{"compound": "tetragonal Pd7SbAs2", "space_group": "I4/mmm", "method": "r2SCAN", "minimum palladium–arsenic bond distance d_min [Å]": 2.49, "nearest-neighbour spacing d(Pd–Pd) [Å]": 2.86, "minimum palladium–antimony bond distance d_min [Å]": 2.86}